Crystal; Space group; Functional; Result
Sr2(Se2O5)(SeO3); P-1; r²SCAN; "hole mass along an axis tilted 4° from [11−1] 5.7 m₀; hole mass along an axis tilted 8° from [011] 11 m₀; hole mass 20° off the bc-plane normal 32 m₀"
C8H12CuN18O6; P-1; HSE06; largest absolute integrated magnetization in any Cu atomic sphere 0.75 μ_B
BaCaOsO6; P312; r²SCAN; energy separation between the two highest valence bands 0.08 eV
Ba(BrO3)2·H2O; C2/c; r²SCAN; "elastic stiffness C44 18.8 GPa; elastic stiffness C55 14.7 GPa; elastic stiffness C66 5.8 GPa; elastic stiffness C15 2.7 GPa; elastic stiffness C25 -3.8 GPa; elastic stiffness C35 2.6 GPa"